First-principles data

Formula  Space group  System  Theory  Result
tetragonal Pt4RhTa5  P4/mmm, No. 123  neutral platinum on the rhodium site (PtRh), 40-atom host supercell  GGA-PBEsol  density of states N(E) averaged over approximately EF ± 0.4 eV 0.618 states/eV per atom
YAlSi2  P-3m1  neutral Si vacancy (4-fold site), 32-atom cell  r2SCAN meta-GGA  density of states N(E) averaged over approximately EF ± 0.4 eV 0.302 states/eV per atom
Ca2Ir2GaSi  P4mm  neutral Ir-on-Ca antisite (8-fold site), 24-atom cell  r2SCAN meta-GGA  density of states N(E) averaged over approximately EF ± 0.4 eV 0.346 states/eV per atom
tetragonal V5Sb4  I4/m, No. 87  -  r2SCAN meta-GGA  density of states N(E) averaged over approximately EF ± 0.4 eV 0.686 states/eV per atom
trigonal Zn2CaSrSi2  P-3m1, No. 164  -  DFT-LDA  density of states N(E) averaged over approximately EF ± 0.4 eV 0.293 states/eV per atom
TaMoS3Te  Pm  N substituting for S (site 1 of 6), 1 in 12  rVV10  density of states N(E) averaged over approximately EF ± 0.4 eV 0.428 states/eV per atom
trigonal Sn2S3Te  P3m1, No. 156  -  DFT-LDA  density of states N(E) averaged over approximately EF ± 0.4 eV 0.246 states/eV per atom
hexagonal Rh2Sc3Mg3  P-62m, No. 189  neutral scandium on the magnesium site (ScMg), 24-atom host supercell  r2SCAN+SOC  density of states N(E) averaged over approximately EF ± 0.4 eV 0.723 states/eV per atom
Hf2Mo3Si  P63/mmc  neutral Si-on-Hf antisite, 36-atom cell  HISS  density of states N(E) averaged over approximately EF ± 0.4 eV 0.499 states/eV per atom
bcc Cr  -  substitutional copper dopant (CuCr), 1 out of 32  r2SCAN meta-GGA  density of states N(E) averaged over approximately EF ± 0.4 eV 0.690 states/eV per atom
trigonal Zr3HfSTe7  P3m1, No. 156  neutral zirconium on the tellurium site (ZrTe) (site 4 of 7), 48-atom host supercell  HSE06+D3(BJ)  density of states N(E) averaged over approximately EF ± 0.4 eV 0.272 states/eV per atom
monoclinic Zn3Mg5  C2/m, No. 12  gallium substituting for zinc (GaZn) (next to 8 Mg and 4 Zn), 1 out of 12  HSE06 hybrid DFT  density of states N(E) averaged over approximately EF ± 0.4 eV 0.291 states/eV per atom
rhombohedral InZnPtBa  R3m, No. 160  -  r2SCAN+rVV10  density of states N(E) averaged over approximately EF ± 0.4 eV 0.512 states/eV per atom
hexagonal Co12Nb2P7  P-6, No. 174  neutral phosphorus vacancy (VP) (next to 7 Co and 2 Nb), 42-atom host supercell  N12  density of states N(E) averaged over approximately EF ± 0.4 eV 0.919 states/eV per atom; spin polarisation near the Fermi level -11.26 %; total spin magnetic moment of the cell 9.155 μ_B; maximum spin magnetic moment on a single atom 0.750 μ_B
tetragonal Sn2YMg  I-42m, No. 121  neutral magnesium vacancy (VMg), 32-atom host supercell  mTASK  density of states N(E) averaged over approximately EF ± 0.4 eV 0.283 states/eV per atom
V3PtN  Pm-3m  C substituting for N, 1 in 7  AM05  density of states N(E) averaged over approximately EF ± 0.4 eV 0.926 states/eV per atom
monoclinic InAu4Pd  C2/m, No. 12  -  r2SCAN+SOC  density of states N(E) averaged over approximately EF ± 0.4 eV 0.312 states/eV per atom
orthorhombic GaAlPt5Y  Fmm2, No. 42  -  SOGGA11  density of states N(E) averaged over approximately EF ± 0.4 eV 0.239 states/eV per atom
hexagonal Ru6ScP4  P-6m2, No. 187  neutral hydrogen interstitial (H_i), 33-atom host supercell  HSE12s  density of states N(E) averaged over approximately EF ± 0.4 eV 0.281 states/eV per atom
orthorhombic BiCuPd14  Amm2, No. 38  neutral copper on the palladium site (CuPd) (site 2 of 7), 32-atom host supercell  optB86b-vdW  density of states N(E) averaged over approximately EF ± 0.4 eV 1.289 states/eV per atom
Ba2TiRuO6  P4/mmm  neutral Ru vacancy, 40-atom cell  GGA-PBEsol  density of states N(E) averaged over approximately EF ± 0.4 eV 0.391 states/eV per atom
trigonal TiTa2Sr3O9  P-3m1, No. 164  -  HISS  density of states N(E) averaged over approximately EF ± 0.4 eV 0.201 states/eV per atom
tetragonal RhHf5Sb2  I4/mcm, No. 140  -  r2SCAN+SOC  density of states N(E) averaged over approximately EF ± 0.4 eV 0.886 states/eV per atom
tetragonal In5IrZr  P4/mmm, No. 123  neutral zirconium on the indium site (ZrIn) (12-fold site), 28-atom host supercell  vdW-DF2  density of states N(E) averaged over approximately EF ± 0.4 eV 0.485 states/eV per atom